DFT results

We ran r²SCAN+rVV10 on RhY3Te4 (#160) and found that its shear modulus is 16 GPa and its Young's modulus is 40 GPa.

When Be3SrO4 (#190) is calculated with r²SCAN+rVV10, the shear modulus is 85 GPa and the Young's modulus is 215 GPa.

When HfVF8 (Cmmm) is calculated with r²SCAN+rVV10, the shear modulus is 48 GPa and the Young's modulus is 115 GPa.

We ran r2SCAN on TaAuAl (P4122) and found that its shear modulus is 87 GPa and its Young's modulus is 227 GPa.

When Al2PbSb2O7 (#155) is calculated with r2SCAN, the shear modulus is 24 GPa and the Young's modulus is 65 GPa.

We ran PBE on Rh2MgGd (#225) and found that its shear modulus is 42.9 GPa and its Young's modulus is 114 GPa.

When Ni3Ti (#194) is calculated with r2SCAN, the shear modulus is 94 GPa and the Young's modulus is 246 GPa.

When Ti2Li3B6 (#187) is calculated with r2SCAN, the shear modulus is 58 GPa and the Young's modulus is 138 GPa.